According to PBEsol on HSE06 geometries, Cl substituting for C in 4H-SiC (4H polytype, charge 0, spin 1/2, on the hexagonal site of C, about Cs symmetry, nucleus: C with 4 Si at 1.88 to 1.89 Å, 4.38 Å from the atom with the most spin, mean of 2 alike) has an isotropic ¹³C hyperfine coupling constant of 20.9 MHz, an anisotropic ¹³C HFC A_aniso (A∥ = A_iso + 2A_aniso) of 1.49 MHz and an integrated spin magnetization in the atom's Voronoi volume of 0.016 electrons.